Simulation summary

At the rSCAN level, BeAg2I2Br2 (space group Fmm2) shows an electron band mass of 0.28 m0.

According to PET-OMat-S (machine-learned potential), ordered Sr0.5Ca0.5Cd (space group Amm2) has an incompressibility of 21 GPa.

At the GGA-PBEsol level, K2Na2PbO4 (space group C2/m) (remark: without LO-TO splitting) shows a highest Γ-point phonon frequency of 450 1/cm.

At the GGA-PBEsol level, MgV2S6 (space group C2/m) (-1.5% biaxial strain in the (001) plane) (remark: doubtful) shows an average ε∞ of 11.27 and a polarization-averaged long-wavelength refractive index of 3.357.

According to LDA (VWN), cubic ReO3 (+0.5% uniaxial strain along [111]) has a near-Fermi-level density of states (DOS, window half-width ≈ 0.2 eV) of 0.219 states/eV per atom and a ⟨vF⟩ of 8.715 10⁵ m/s.

At the r²SCAN level, InGa3NP2As (space group Pmm2) (+3% biaxial strain in the (001) plane, other dimensions held) shows a lowest zone-center optical phonon frequency (negative if imaginary) of 80.31 1/cm.

At the r²SCAN level, Ge3C (space group R-3m) (+1.6% biaxial strain in the (0001) plane) shows a near-Fermi-level density of states (DOS, window half-width ≈ 0.2 eV) of 0.046 states/eV per atom, an energy relative to the unstrained structure of 5.893 meV per atom and a mean in-plane stress σ∥ (positive = tensile) of 3.341 GPa.

According to HSE06, Ru2Si3 (space group P-3m1) has a near-Fermi-level density of states (DOS, window half-width ≈ 0.2 eV) of 0.436 states/eV per atom.

At the PET-MAD-S 1.6 (machine-learned potential) level, ordered YRh2Al1.5Ga0.5 (space group Amm2) shows an enthalpy of formation of -0.94 eV per atom.

According to HSE06+D3, AgNCO (space group Cmcm) (+2% biaxial strain in the (100) plane, other dimensions held) (remark: doubtful: it relaxed to a cell whose proportions differ from the given one's by over 8%) has a theoretical minimum direct band gap of 3.674 eV, an energy relative to the unstrained structure of 1.464 meV per atom and a mean in-plane stress σ∥ (positive = tensile) of 1.034 GPa.

At the PET-MAD-S 1.6 (machine-learned potential) level, ordered Sn0.4Ge0.2Si0.4 (space group R-3m) (+0.8% biaxial strain in the (0001) plane) shows a lowest zone-center optical phonon frequency (negative if imaginary) of 32.45 1/cm.

At the revTPSS level, ordered Ge0.25Si0.75 (space group P-4m2) shows a cell volume per atom of 20.4 Å³/atom.

At the HISS level, Sr2MoH2 (space group Fmmm) shows a near-Fermi-level density of states (DOS, window half-width ≈ 0.4 eV) of 0.407 states/eV per atom, a spin polarization around the Fermi energy of 15.02 % and a highest spin moment of any atom of 4.731 μ_B.

According to HSE06+D3(BJ), BiPTe (space group C2/m) (at 1 GPa) (remark: doubtful) has a theoretical band gap Eg of 0.00 eV.

At the r²SCAN+rVV10 level, GaS (space group R-3m) shows a ΔE (vs. R3m phase) of 5.60 meV per atom.

At the HSE06 level, BaRuCoAs2 (space group I-4m2) shows a cell volume per atom of 20.2 Å³/atom.

According to r²SCAN, K (space group Im-3m) (+2% biaxial strain in the (001) plane) has an electron-phonon resistivity at 300 K of 3.9 μΩ cm. Measurements on unstrained K (Im-3m) find a resistivity of 6.15 μΩ cm (DC).

According to HSE06, SrAgIn2Sn (space group I4mm) has a near-Fermi-level density of states (DOS, window half-width ≈ 0.2 eV) of 0.198 states/eV per atom.

At the GGA-PBEsol level, Be2Cd2STe3 (space group Pmm2) shows an electron band mass of 0.16 m0.

According to rVV10, ordered GaGeTe0.75S0.25 (space group Pm) has an enthalpy of formation of -0.27 eV per atom.

According to r²SCAN, LuNbO4 (space group Cmc21) has a cell volume per atom of 13.0 Å³/atom.

At the r²SCAN level, BeTe (space group P42/mnm) shows an absorption edge at α = 10 μm⁻¹ of 4.009 eV, a R(589 nm) of 22.03 %, a 589 nm refractive index of 2.769, an extinction coefficient at 589 nm of 0.000, a 193 nm refractive index of 1.813 and an extinction coefficient at 193 nm of 2.920. Experimentally, BeTe (F-43m) has a refractive index of 2.65 (at 589 nm).

According to r²SCAN, AgMnInTe3 (space group P1) (+3% biaxial strain in the (100) plane) has a cell parameter a of 4.454 Å, a cell length b of 6.638 Å, a cell length c of 8.093 Å, a density of 5.385 g/cm3, an average nearest-neighbor distance ⟨dNN⟩ of 2.767 Å and a d_min(Ag–first shell) of 2.806 Å.

According to HSE06, CaAgSb (space group P63mc) has a theoretical minimum direct band gap of 1.093 eV.

At the WC level, MgO2 (space group Pa-3) (-3% uniaxial strain along [001]) shows a cell volume per atom of 9.5 Å³/atom.

At the PBE0-1/3 level, Bi2Te5 (space group Fdd2) shows a theoretical band gap Eg of 1.54 eV.

According to r²SCAN-L, NbMoSSe3 (space group P3m1) has a theoretical band gap Eg of 0.00 eV.

According to MACE-MPA-0 (machine-learned potential), YLu3Ag2O4 (space group Amm2) has a cell volume per atom of 17.8 Å³/atom.

At the GGA-PBEsol level, BeHg2Te3 (space group Cmc21) (remark: doubtful) shows a κl,avg (300 K) of 1.403 W/mK and an average κL at room temperature (isotopically pure) of 1.409 W/mK.

At the GGA-PBEsol level, Cs2PbF6 (space group P-3m1) (at 3 GPa) shows a lowest zone-center optical phonon frequency (negative if imaginary) of 71.50 1/cm, an average ε∞ of 2.658 and a polarization-averaged long-wavelength refractive index of 1.630.

According to r²SCAN, ordered Sr0.5Ca0.5GeTe0.5S1.5 (space group Pm) has a cell volume per atom of 26.4 Å³/atom.

At the HSE06 level, Fe2CrCSn (space group P4/mmm) (+1.5% uniaxial strain along [001]) shows a theoretical band gap Eg of 0.00 eV.